Computed values

crystal, space group, case, theory, remark, result
SiO2 on Si(001) (model 3), -, Si atom (bonded to 1 O at 1.64 Å and 3 Si at 2.33 to 2.35 Å; 3.0 Å from the defect's centre; 2.4 Å into the Si from the interface) at a regular Si-Si bond with added H (charge -1; 0.5 Å into the Si from the interface) in a stack, r2SCAN ΔSCF on HSE06 geometries, "atoms' shifts narrowly missed their lab check; one small model of the interface; the passivant doesn't stay bonded at the defect; the named bond stays whole, and another breaks; the frozen core made Si's shifts 12% too large in test molecules", core-level Si 2p binding-energy shift (relative to the same atom without the defect) -0.32 eV
N2OSi2, Cmc2_1, "Vac_{O}–Vac_{O}, charge -2, atom: Si with 3 N at 1.75 to 1.96 Å and 1 Si at 2.31 Å, 1.3 Å from the defect", HSE06 ΔSCF on r2SCAN geometries, such values missed their lab check; the frozen core may make Si's shifts 10 to 20% too large, core-level Si 2p binding-energy shift (relative to the perfect crystal) -2.96 eV
4H-CSi, P6_3mc, "Ru_{i} defect, 4H polytype, charge +2, atom: Si with 4 C at 1.77 to 2.01 Å and 1 Ru at 2.16 Å, 2.2 Å from the defect", r2SCAN ΔSCF, such values missed their lab check; the frozen core may make Si's shifts 10 to 20% too large, core-level Si 2p binding-energy shift (relative to the same site in the perfect crystal) 1.37 eV; core-level Si 2p binding-energy shift (relative to the mean over Si's sites in the perfect crystal) 1.39 eV; initial-state part of the Si 2p shift (relative to the same site in the perfect crystal) 1.55 eV; final-state (screening) part of the Si 2p shift (relative to the same site in the perfect crystal) -0.18 eV
β-N4Si3, -, "B_{Si} defect, charge -1, atom: Si with 4 N at 1.72 to 1.76 Å, 2.8 Å from the defect", PBEsol ΔSCF on r2SCAN geometries, such values missed their lab check; the frozen core may make Si's shifts 10 to 20% too large, core-level Si 2p binding-energy shift (relative to the perfect crystal) -0.66 eV
SiO2 on Si0.75Ge0.25(001) biaxially strained to the Si lattice constant, -, Si atom (bonded to 4 Si at 2.33 to 2.36 Å; 2.1 Å into the Si0.75Ge0.25 from the interface) in a stack, HSE06 ΔSCF, atoms' shifts narrowly missed their lab check; one small model of the interface; the alloy is an ordered stand-in; the frozen core made Si's shifts 12% too large in test molecules, core-level Si 2p binding-energy shift (relative to the mean line inside the Si0.75Ge0.25) -0.30 eV
a-HfO2/a-SiO2 stack, -, Si atom (bonded to 3 O at 1.69 to 1.78 Å; 1.5 Å from the defect's centre; 2.1 Å into the amorphous SiO2 from the interface) at an O vacancy (charge -1; spin moment 1 μB; 3.1 Å into the amorphous SiO2 from the interface) in a stack, PBEsol ΔSCF on HSE06 geometries, atoms' shifts narrowly missed their lab check; one small model of the interface; the mean of any spin-split line; the frozen core made Si's shifts 12% too large in test molecules; not converged with the cell's size, core-level Si 2p binding-energy shift (relative to the same atom without the defect) -2.30 eV
nitrided SiO2 layer on the basal faces of 4H-SiC, -, Si atom (bonded to 4 O at 1.60 to 1.63 Å; 4.6 Å from the defect's centre; 4.9 Å into the amorphous SiO2 from the interface at the Si face (0001) of 4H-SiC) at interstitial H (charge +1; 1.6 Å into the amorphous SiO2 from the interface at the Si face (0001) of 4H-SiC) in a stack, PBEsol ΔSCF on HSE06 geometries, atoms' shifts narrowly missed their lab check; one small model of the interface; the frozen core made Si's shifts 12% too large in test molecules; includes this model's interface dipole, core-level Si 2p binding-energy shift (relative to the mean line inside the 4H-SiC without the defect) 2.61 eV; initial-state part of the Si 2p shift (relative to the mean line inside the 4H-SiC without the defect) 1.05 eV; final-state (screening) part of the Si 2p shift (relative to the mean line inside the 4H-SiC without the defect) 1.56 eV
HfO2 on SiO2/Si(110), -, "Si atom (bonded to 1 O at 1.96 Å and 3 Si at 2.33 to 2.44 Å; 0.0 Å from the defect's centre; 0.5 Å into the Si from the Si/SiO2 interface at the channel's upper face) at a Si dangling bond (backed by three Si, a centre of the Pb family) (charge +1; 0.5 Å into the Si from the Si/SiO2 interface at the channel's upper face) in a stack", HSE06 ΔSCF, atoms' shifts narrowly missed their lab check; one small model of the interface; the frozen core made Si's shifts 12% too large in test molecules, core-level Si 2p binding-energy shift (relative to the same atom without the defect) 1.92 eV